First-principles data

P-site vacancy close to the Al2O3/InP(001) interface (In-terminated substrate), 8.0 Å into the InP from interface 1, the upper cation-terminated (001) face of InP against Al2O3, site bonded to 4 In by DFT-r2SCAN (remark: one site in one model; a metastable level in HSE06; the same calculation in HSE06 missed its lab check) -> ε(+1/0) − E_VBM, InP 0.84 eV, ε(0/-1) − E_VBM, InP 0.71 eV